Computed values

amorphous InGaZnO4 of low density (5.53 g/cm³), O atom (of a hydroxyl; neighbours Ga at 1.86 Å (which has 4 O), Ga at 1.90 Å (4 O); H at 1.033 Å; 1.03 Å from the defect) at interstitial H (charge +1; as a hydroxyl; nearest metals Ga at 2.3 Å, Ga at 2.3 Å, Zn at 2.5 Å, In at 2.9 Å and In at 3.0 Å), 1 eV broadening, energy scale calibrated to ZnO's measured peak by r2SCAN with a full core hole (remark: not checked against measurements; a learned potential made the glass; includes a lasting rearrangement of the glass) -> cross-section at the top of the only O K-edge NEXAFS peak 1.40 Mb